When substitutional B on the Si site with added H near the SiO2/4H-SiC{0001} interface (3.7 Å into the 4H-SiC from interface 1, the Si face, (0001), of 4H-SiC against SiO2) is calculated with DFT-HSE06 (remark: one site in one model; not checked against measurements), the hydrogen binding energy (positive when bound, relative to the free atom) for a charge-conserving reaction at q = 0 is 3.99 eV, the hydrogen binding energy (positive when bound, relative to the free atom) for a charge-conserving reaction at q = -1 is 0.84 eV, the binding energy with respect to free atomic hydrogen (positive when bound) for E_F at the valence band edge of 4H-SiC is 3.99 eV, the hydrogen binding energy referenced to the isolated atom (Fermi energy at the center of the 4H-SiC bandgap, positive if favorable) is 2.79 eV and the E_b vs. free H atom (E_F = E_c of 4H-SiC, > 0 if bound) is 1.22 eV.